Crystal; Symmetry; System; measured; Theory; Theoretical smallest direct gap [eV]
YVO4; I41/amd; -; optical gap 4.0 eV (absorption edge, approximate); HSE; 4.589
tetragonal Mg5Se2Te3; No. 119; -0.8% [001] uniaxial strain; -; DFT-LDA; 2.002
AlB3N4; P-4m2; +1.2% biaxial strain in the (001) plane; -; B1WC; 4.610
monoclinic In2Ga2S3Se; No. 8; (100) in-plane biaxial strain of +3%; -; HISS; 1.564
Sr5Se4Te; Immm; +1.2% uniaxial strain along [001]; -; r²SCAN0; 3.851
tetragonal YZrTaO6; No. 102; fixed ScZrTaO6 cell; -; AM05; 3.631
tetragonal Ga2AlSb3; No. 119; +3.6% [100] uniaxial strain; -; r²SCAN; 0.503
orthorhombic copper thiophosphate; No. 31; (010) in-plane biaxial strain of -0.5%; -; GGA-PBEsol; 1.084